compound	system	functional	remark	result
O vacancy filled by one H in amorphous InGaZnO4	charge 0, with H bonded to Zn at 1.89 Å, In at 2.12 Å, In at 2.16 Å, In at 2.17 Å, and 2.60 Å from the nearest O	r2SCAN meta-GGA	a learned potential made the glass	Bader charge of the hydrogen atom -0.49 e
Mo (110), bare	reaction Ta(NtBu)(NMe2)3 → Ta(NMe2)3* + NtBu* (Ta(NtBu)(NMe2)3 = (tert-butylimido)tris(dimethylamido)tantalum), 1.12 nm² supercell	RPBE//r2SCAN+rVV10	r2SCAN+rVV10 missed its lab check on barriers; crowded by its periodic images	activation barrier from the adsorbed state 0.92 eV; transition-state energy relative to the separated reactants 0.92 eV
the gas-phase dissociative ionization e⁻ + InCl(NH2) → In(NH2) + Cl⁺ + 2 e⁻	-	PBE0-D3(BJ)//ωB97X-D3(BJ)	not checked against measurements	0 K thermochemical threshold energy 15.32 eV
gas-phase reaction Bi(iBu)Cl2 → BiCl2 + iBu	-	PBE0-D3(BJ)	-	r(Bi-C), leaving ligand, reactant geometry 2.245 angstrom; cumulative Wiberg-Mayer bond order of the leaving ligand to the remaining fragment 0.92; relaxed force constant of the bond that breaks 176 N/m; q_Bader(leaving ligand) in the reactant -0.22 e; unrelaxed electronic dissociation energy 249 kJ mol⁻¹